First-principles data

We ran rev-vdW-DF2 on the reaction Mo(N(CH3)2)2(NH3)* → Mo(N(CH3)2)2* + NH3* on Mo/N-terminated β-Mo2N(001) and found that its length of the breaking Mo-N bond in the transition state is 4.34 Å, its magnitude of the imaginary vibrational wavenumber at the saddle point, slab kept rigid is 44 cm^-1, its net charge on the adsorbate at the saddle point (Bader partitioning) is -0.47 e and its zero-point energy correction to the forward activation energy is -0.09 eV.